Computed values

[rev-vdW-DF2] the reaction W(CH3)2(CH)* → W(CH3)(CH)* + CH3* on W(110) (remark: an earlier saddle may be higher): W–C distance in the transition state, breaking bond = 3.03 Å, magnitude of the TS imaginary frequency with the slab atoms held fixed = 136 cm-1, transition-state net Bader charge of the adsorbate = -1.24 e, zero-point energy contribution to the forward activation barrier = -0.01 eV